Simulation summary

According to r2SCAN+rVV10, I6LiV2 (No. 43) has a density of 4.98 g/cm³, a cohesive energy of 3.14 eV/atom and a states at Fermi level of 0.503 per eV per atom.
At the r2SCAN meta-GGA level, copper(I) perrhenate (CuReO4) (No. 216) (no spin) shows a density of 3.37 g/cm³ and a cohesive energy of 5.20 eV/atom. Experimentally, CuReO4 (phase not stated) has a density of 5.7 g/cm³.
According to r2SCAN meta-GGA, FeH6K2Mg (No. 164) (no spin) has a density of 1.99 g/cm³ and a cohesive energy of 2.51 eV/atom.
At the r2SCAN+U level, Sr2MnO4F2·H2O (No. 113) shows a density of 3.80 g/cm³ and an energy above competing phases of 76 meV/atom.
At the r2SCAN+rVV10 level, cesium hexachloroantimonate(V) (CsSbCl6) (No. 166) shows a density of 3.24 g/cm³, an energy above competing phases of 27 meV/atom and a cohesive energy of 2.80 eV/atom.
At the DFT (PBE) level, BHS (P213) shows a density of 2.18 g/cm³, an energy above competing phases of -12 meV/atom and a cohesive energy of 4.13 eV/atom.
At the DFT (PBE) level, TiV2Co3Sb3 (Imm2) shows a density of 7.65 g/cm³, an energy above competing phases of 24 meV/atom, a cohesive energy of 4.68 eV/atom and a states at Fermi level of 1.05 per eV per atom.
At the r2SCAN meta-GGA level, H6NaOsY (No. 216) shows a density of 5.90 g/cm³ and a cohesive energy of 3.63 eV/atom.
According to DFT (PBE), Cl6Mn2Ni (No. 2) has a density of 3.33 g/cm³, an energy above competing phases of 51 meV/atom and a cohesive energy of 3.27 eV/atom.
At the r2SCAN+rVV10 level, CsTl4I5 (Cmcm) shows a density of 6.47 g/cm³, an energy above competing phases of 25 meV/atom and a cohesive energy of 2.66 eV/atom.
According to r2SCAN meta-GGA, AlAuHf (No. 91) (no spin) has a density of 12.71 g/cm³, a cohesive energy of 5.00 eV/atom and a states at Fermi level of 1.01 per eV per atom.
At the r2SCAN meta-GGA level, BCo3Y (No. 221) (no spin) shows a density of 7.60 g/cm³, a cohesive energy of 5.02 eV/atom and a states at Fermi level of 1.213 per eV per atom.
According to DFT (PBE), CsS3 (No. 2) has a density of 2.76 g/cm³, an energy above competing phases of 6 meV/atom and a cohesive energy of 3.03 eV/atom. As measured, it has a density of 3.076 g/cm³ (triclinic).
At the r2SCAN meta-GGA level, HfMnSi2 (No. 55) shows a density of 8.37 g/cm³, an energy above competing phases of -20 meV/atom, a cohesive energy of 5.35 eV/atom and a states at Fermi level of 0.23 per eV per atom.
According to r2SCAN meta-GGA, CoCr4GaSi2 (No. 140) has a density of 6.31 g/cm³, an energy above competing phases of 92 meV/atom, a cohesive energy of 4.01 eV/atom and a states at Fermi level of 0.54 per eV per atom.
According to r2SCAN meta-GGA, B2LuMn (No. 62) has a density of 9.06 g/cm³, an energy above competing phases of 51 meV/atom and a states at Fermi level of 0.28 per eV per atom.
At the r2SCAN+rVV10 level, neptunium arsenide (NpAs) (No. 225) shows a density of 10.05 g/cm³, an energy above competing phases of -191 meV/atom, a cohesive energy of 5.31 eV/atom and a states at Fermi level of 0.26 per eV per atom.
According to r2SCAN meta-GGA, AsCrYb (No. 129) has a density of 8.36 g/cm³, an energy above competing phases of 85 meV/atom, a cohesive energy of 3.66 eV/atom and a states at Fermi level of 0.38 per eV per atom.
According to r2SCAN meta-GGA, CaCu2Sn (No. 166) has a density of 5.72 g/cm³, a cohesive energy of 3.54 eV/atom and a states at Fermi level of 0.243 per eV per atom.
According to r2SCAN meta-GGA, Al8Ce2Mn9 (No. 166) has a density of 5.21 g/cm³, an energy above competing phases of 21 meV/atom, a cohesive energy of 3.75 eV/atom and a states at Fermi level of 0.60 per eV per atom.
According to r2SCAN meta-GGA, BF5HNa (No. 9) has a density of 2.30 g/cm³, an energy above competing phases of 30 meV/atom and a cohesive energy of 4.52 eV/atom.
According to DFT (PBE), CoLaO6Te (No. 163) has a density of 5.86 g/cm³, an energy above competing phases of -56 meV/atom and a cohesive energy of 5.16 eV/atom.
At the DFT (PBE) level, O6SiZr2 (No. 15) shows a density of 4.63 g/cm³, an energy above competing phases of 39 meV/atom and a cohesive energy of 7.14 eV/atom.
According to r2SCAN meta-GGA, stannous tungstate (SnWO4) (No. 52) has a density of 7.36 g/cm³, an energy above competing phases of 1 meV/atom and a cohesive energy of 5.79 eV/atom.
At the r2SCAN meta-GGA level, AcS (No. 225) shows a density of 7.59 g/cm³, a cohesive energy of 5.54 eV/atom and a states at Fermi level of 0.535 per eV per atom.
At the r2SCAN meta-GGA level, I2Mg2O9 (No. 1) shows a density of 5.12 g/cm³ and a cohesive energy of 3.41 eV/atom.
According to r2SCAN meta-GGA, CsNiO2 (No. 64) has a density of 4.94 g/cm³, an energy above competing phases of 70 meV/atom and a cohesive energy of 4.01 eV/atom.
At the r2SCAN meta-GGA level, B2MoW (No. 38) shows a density of 12.13 g/cm³, an energy above competing phases of 13 meV/atom, a cohesive energy of 6.94 eV/atom and a states at Fermi level of 0.40 per eV per atom.
At the r2SCAN+U level, nickel orthotellurate (Ni3TeO6) (No. 1) shows a density of 6.25 g/cm³ and an energy above competing phases of 29 meV/atom.
According to r2SCAN meta-GGA, AgH2Rb (No. 122) has a density of 4.64 g/cm³, an energy above competing phases of 15 meV/atom and a cohesive energy of 2.19 eV/atom.
According to DFT (PBE), GePrSc (No. 139) has a density of 5.64 g/cm³, an energy above competing phases of -14 meV/atom and a states at Fermi level of 0.85 per eV per atom.
According to DFT (PBE), AlF7Zr (No. 74) has a density of 2.89 g/cm³, an energy above competing phases of 54 meV/atom and a cohesive energy of 5.54 eV/atom.